Simulation summary

PBEsol gives Rh(111)/Ru(0001) (coherent interface, interfacial solute: H) (Γ = 1/0.75 atoms/nm², 1:1 interface supercell, twisted by 0°, Ru lattice strained -0.6% and -0.6%) (remark: the same calculation in r2SCAN missed its lab check; an idealized interface, with no sites tried inside the Ru; the conductor would break within itself first) a Rice-Wang change in the work of separation per solute atom (negative if embrittling) (solute on the Rh fracture surface) of -0.77 eV.